Simulation summary

Crystal & Space group & Theory & V/N [Å3/atom] \\
\hline
HgIn4P4S & R3m & r2SCAN+rVV10 & 25.5 \\